Simulation summary

* Na2PtSe2 (Cmc2_1, no. 36): mBJ calculated excess of the least direct gap over the band gap in mBJ 0.45 eV
* PdZnAs (P-62m, no. 189): r2SCAN formation energy -0.07 eV/atom